| Compound | Symmetry | System | Functional | Remark | Defect formation energy [eV] |
|---|---|---|---|---|---|
| orthorhombic Mn$_{3}$Ga$_{2}$Al | Cmmm | neutral Mn-site vacancy (VMn) (next to 4 Al, 4 Ga and 4 Mn), 36-atom cell, from the pure elements | DFT-PBEsol | - | 0.94 |
| trigonal KPbIrH$_{6}$ | P3m1 | neutral K-site vacancy (VK), 72-atom cell, from the pure elements | DFT-HSE06 | doubtful: it includes the strain energy of another functional's geometry | 2.96 |
| orthorhombic V$_{13}$Pd$_{3}$ | Amm2 | neutral vanadium-site vacancy (v$_{\mathrm{V}}$) (site 4 of 7), 32-atom cell, V-rich | r2SCAN+SOC | doubtful: it includes the strain energy of another functional's geometry | 2.96 |
| tetragonal Sr$_{3}$Ca$_{4}$Zn | P4/mmm | neutral interstitial C (C$_{\mathrm{i}}$), 32-atom cell, from the pure elements | DFT-HSE06 | doubtful: it includes the strain energy of another functional's geometry | 0.85 |
| trigonal Ba$_{2}$Ag$_{3}$In$_{6}$ | P31m | neutral In-on-Ba antisite defect (InBa), 33-atom cell, from the pure elements | DFT-PBEsol | - | 2.31 |
| rhombohedral strontium hafnium oxide | R$\bar{3}$c | neutral O-site vacancy (VO), 30-atom cell, from the pure elements | DFT-PBEsol | - | 6.62 |
| tetragonal TiPd$_{8}$ | I4/mmm | neutral Pd-site vacancy (VPd) (next to 10 Pd and 2 Ti), 27-atom cell, Pd-rich | MACE-MPA-0 (machine-learned potential) | - | 1.40 |
| tetragonal Y$_{2}$Ir$_{3}$GaSi$_{4}$ | P$\bar{4}$m2 | neutral Ga-on-Ir antisite defect (GaIr) (5-fold site), 30-atom cell, from the pure elements | DFT-HSE06 | doubtful: it includes the strain energy of another functional's geometry | 1.68 |
| In3N2P | P3m1 | neutral In vacancy (site 6 of 6), 36-atom cell, from the pure elements | TM | doubtful: it includes the strain energy of another functional's geometry | 4.74 |
| In3Ga5N8 | Pm | neutral N vacancy (site 6 of 8), 32-atom cell, from the pure elements | vdW-DF2 | doubtful: it includes the strain energy of another functional's geometry | 1.81 |
| Mg2AlBiO6 | R3 | neutral O vacancy (site 2 of 2), 40-atom cell, from the pure elements | SevenNet-0 (machine-learned potential) | - | 1.39 |
| monoclinic ordered AlP$_{0.125}$As$_{0.625}$Sb$_{0.25}$ | Pm | neutral Sb-on-As antisite defect (SbAs) (site 4 of 5), 48-atom cell, from the pure elements | PBEsol+D3(BJ) | doubtful: it includes the strain energy of another functional's geometry | 0.63 |
| tetragonal Au$_{5}$Ag$_{4}$ | I4/mmm | neutral interstitial Ag (Ag$_{\mathrm{i}}$), 27-atom cell, Au-rich | TM | doubtful: it includes the strain energy of another functional's geometry | 4.94 |
| monoclinic Sc$_{4}$GeS$_{2}$ | P2$_{1}$/m | neutral Ge-site vacancy (VGe), 28-atom cell, from the pure elements | PET-OMat-S (machine-learned potential) | - | 2.73 |
| cubic Pd$_{2}$AgZn | Fm$\bar{3}$m | neutral Ag-on-Pd antisite defect (AgPd), 32-atom cell, from the pure elements | DFT-PBEsol | - | 0.68 |
| PtPd14Bi | Amm2 | neutral Pd vacancy (site 6 of 7), 32-atom cell, from the pure elements | DFT-r2SCAN | - | 0.68 |
| monoclinic YAgSnTe$_{3}$ | P2$_{1}$/m | neutral Y-on-Ag antisite defect (YAg), 24-atom cell, from the pure elements | DFT-HSE06 | doubtful: it includes the strain energy of another functional's geometry | -1.05 |
| MgSn3Zn2O6 | Cm | neutral Sn vacancy (site 1 of 3), 24-atom cell, from the pure elements | PBEsol+D3 | doubtful: it includes the strain energy of another functional's geometry | 5.56 |
| Sc5Sn3 | P63/mcm | neutral H interstitial, 32-atom cell, Sn-rich | DFT-r2SCAN | - | -0.77 |
| tetragonal Hf$_{2}$RuGe$_{2}$ | P4/mbm | neutral Hf-site vacancy (VHf), 30-atom cell, from the pure elements | DFT-r2SCAN | - | 2.90 |
| monoclinic In$_{6}$AlP$_{2}$As$_{5}$ | Cm | neutral In-site vacancy (VIn) (site 4 of 6), 42-atom cell, from the pure elements | DFT-HSE06 | doubtful: it includes the strain energy of another functional's geometry | 5.10 |
| rhombohedral Pd$_{3}$Se$_{2}$ | R32 | neutral Se-site vacancy (VSe), 45-atom cell, Pd-rich | r2SCAN+SOC | doubtful: it includes the strain energy of another functional's geometry | 1.96 |
| triclinic Hf$_{2}$ZrSn$_{2}$Se$_{10}$ | P$\bar{1}$ | neutral Zr-on-Hf antisite defect (ZrHf), 30-atom cell, from the pure elements | rVV10 | - | -0.10 |
| Y2AgGa9 | P4/mmm | neutral Ga vacancy (site 2 of 4), 24-atom cell, from the pure elements | r2SCAN+rVV10+SOC | doubtful: it includes the strain energy of another functional's geometry | 1.07 |